Calculated properties

In the lab, In2S3 (I41/amd) shows a formation enthalpy of -355.6 kJ/mol (298 K).
Task: estimate the r²SCAN+rVV10 result for gamma-indium sulfide.
Answer: formation energy per atom -0.74 eV/atom